crystal	case	theory	remark	result
clean Co(0001)	surface Co atom (bonded to 9 Co, and to Cl of the adsorbate; 0.1 Å above the adsorbate-free surface's top heavy atom; one of 4 alike) beside intact adsorbed MoOCl4, coverage 1.19 per nm²	PBEsol ΔSCF on r2SCAN+rVV10 geometries	its lab check passed, but had no case like this; its calibration, in a metal, may not carry over; at best metastable, as a reacted form is lower; about the mean of a spin-split line	Co 2p3/2 core-level binding energy relative to EF (calibrated against one experimental peak) 778.13 eV
loss of one I atom from adsorbed AlClI3 to the surface, forming AlClI2* and I*, on Al-terminated NiAl(100)	-	r2SCAN+rVV10//rev-vdW-DF2	this method puts whole depositions too far uphill; an adsorbate has partly split	ΔrE for separately adsorbed species -0.22 eV
gas-phase dissociative electron attachment e⁻ + Co(CO)(NO)(NMe3) → Co(CO)(NO)⁻ + NMe3	-	r2SCAN-D4//ωB97X-D3(BJ)	not checked against measurements	thermochemical reaction threshold ΔE(0 K) -0.07 eV
gas-phase reaction [Al(SiH3)3]2 → 2 Al(SiH3)3	-	a collision-limit estimate on CCSD(T)//PBE0-D3(BJ)	not checked against measurements	log10 of an upper bound on the high-pressure rate constant in s⁻¹ at 200 °C 8.6; log10 of an upper bound on the high-pressure rate constant in s⁻¹ at 300 °C 10.5; log10 of an upper bound on the high-pressure rate constant in s⁻¹ at 400 °C 11.8
bare siloxane-terminated α-quartz SiO2(0001)	reaction Ta(NMe2)5 → Ta(NMe2)4* + NMe2* (dissociative adsorption), 1.44 nm² cell	RPBE//r2SCAN+rVV10	not checked against measurements; another bond may react more easily; may be largely strain	ΔE from reactants at infinite separation to product 4.89 eV
AlN	C_N–Vac_Al complex, net spin 0 μB at charge -2 and 1 μB at charge -3, in a metastable form at charge -2	DD-r2SCAN	a lower electronic state was found; the pair isn't bound at some charges; such values missed their lab check	vertical emission energy for radiative electron capture at charge state -2 2.49 eV; vertical optical transition energy for electron ionization at q = -3 3.85 eV; vertical emission energy for radiative hole capture at charge state -3 2.80 eV; vertical optical ionization energy, hole to the valence band, initial charge state -2 4.16 eV
Sn(NMe2)4 adsorbed on bare monoclinic HfO2(001)	coverage 0.95 per nm², intact	r2SCAN+rVV10	the clean slab may have lower forms	shortest bond length between an Sn atom of the adsorbate and an O atom of the surface 2.14 Å; shortest bond length between an N atom of the adsorbate and an Hf atom of the surface 2.19 Å; largest change in Sn–N bond distance upon adsorption 0.303 Å; largest change in C–N bond distance upon adsorption 0.040 Å; largest change in C–H bond distance upon adsorption -0.011 Å
wurtzite polymorph of Zn0.67Mg0.33O with Se substituting for 4.17 of every 100 anions	stress-free, one quasi-random Zn32Mg16O46Se2 cell, uniform polarization reversal through the layered hexagonal structure	GGA-PBEsol	not checked against measurements	polarization reversal barrier 84.8 meV per formula unit; energy of the switched state referenced to the as-built state, dopants staying on the same sites 9.6 meV per formula unit; half the switched polarization along c 79.8 μC cm⁻²
A-type La2O3	Al_La–Hf_La complex, charge +1, C1 but nearly Cs symmetry, local vibrational mode: the 2nd highest of 5, mainly a stretch of O-Al	r²SCAN	-	modal KE fraction (O neighbour, 1.78 Å from defect Al) 0.54; fractional contribution of the defect's aluminum atom to the kinetic energy of the mode 0.38; modal KE fraction (O neighbour, 1.81 Å from defect Al) 0.02; angle of the mode eigenvector to the crystallographic c axis at the defect's aluminum atom 69 °
the gas-phase ligand exchange MoI4 + BCl3 → MoClI3 + BCl2I	-	ωB97M-V//ωB97X-D3(BJ)	-	Eckart transmission coefficient for the highest-energy transition state at 100 °C 1; Eckart transmission coefficient for the highest-energy transition state at 200 °C 1; Eckart transmission coefficient for the highest-energy transition state at 300 °C 1; Eckart transmission coefficient for the highest-energy transition state at 400 °C 1
wet hydrolysis step breaking the Si–C bond of SiF3–C2H5, a low-k film cluster model with or without prior plasma exposure	3 further explicit waters, in pure water, associative path	PBE0-D3(BJ)/SMD//B3LYP-D4	this method missed its lab check; in ωB97M-V/SMD it lies below a neighboring minimum, so is no barrier from that side	free energy of the Si–O bond-forming transition state TS1 relative to the isolated reactants at 25 °C 37.3 kJ mol⁻¹
sinoite (Si2N2O)	N_O–O_N complex, charge +1, spin 1/2, about C1 symmetry, nucleus: Si with 4 N at 1.70 to 1.72 Å, 1.7 Å from the atom with the most spin	PBEsol on HSE06 geometries	-	∫(ρ↑ − ρ↓) dV over the atom's Voronoi cell -0.001 electrons